Calculated properties

- Ta at the Σ3 (112) symmetric tilt boundary with a [1-10] tilt axis in fcc iridium, substitutional solute on the Ir site, 5.52 atoms nm⁻²: DFT-r2SCAN (remark: the solute's site lies off the boundary plane) shortest Ta-Ir distance 2.70 Å, shortest Ta-Ta distance 2.72 Å, Bader charge of the Ta solute 1.52 e, expansion normal to the boundary, relative to the clean one 0.08 Å